tetragonal NaLaVO4 (space group P4/nmm) by optB88-vdW (remark: not the ground state) → density of states within about 0.4 eV of the Fermi level 0.400 states/eV per atom, spin polarisation near the Fermi level 74.40 %, largest spin moment on one atom 0.846 μB
TaCdI4 (space group C2/m) by LDA → density of states within about 0.2 eV of the Fermi level 0.622 states/eV per atom